Formula; System; Theory; Remark; Result
layer of C atoms adsorbed on Sc/Si-terminated ScSi(010) (lattice constants c < a < b); 1.16 nm² cell; rev-vdW-DF2; lies above a mixture of thinner and denser layers in rev-vdW-DF2; "work function (3.4 per nm²) 3.68 eV; mean Bader charge per adsorbate (3.4 per nm²) -2.25 e; work function (5.2 per nm²) 3.82 eV; mean Bader charge per adsorbate (5.2 per nm²) -2.19 e"
MoOCl4 adsorbed on dried amorphous SiO2, with strained, exposed Si and 1.4 free OH per nm²; coverage 0.69 per nm², intact; RPA@PBEsol//r²SCAN+rVV10; "not checked against measurements; one small patch, and a learned potential made the glass; the surface is metastable, as it has a lower form; at best metastable, as a reacted form is lower in r2SCAN+rVV10"; adsorption energy (negative if bound) -0.68 eV
WCl5 on an a-Si3N4 slab with 4.3 NH2 and 4.3 NH per nm²; coverage 0.86 per nm², intact; r²SCAN+rVV10; "one small patch, and a learned potential made the glass; the surface is metastable, as it has a lower form; a bond of the surface opens"; "net Bader charge on the adsorbate -0.48 e; vacuum level shift on adsorption 1.84 eV; magnitude of the adsorbate's Hirshfeld spin moment 1.02 μB"
gas-phase reaction AlH2(MeCp) → AlH + MeCpH; MeCpH: 1-methylcyclopentadiene; optB88-vdW//PBE0-D3(BJ); "the same calculation in ωB97M-V missed its lab check on main-group barriers; the saddle lies below the separated products; a bond opens before this saddle, over an unknown barrier"; activation enthalpy at 298 K (one step) 188.3 kJ/mol